Calculated properties

Compound	Space group	Case	Theory	Magnetization M [μB/atom]
trigonal MoVS3Se	P3m1	ε_biax = -1.2% in the (0001) plane	WC	0.1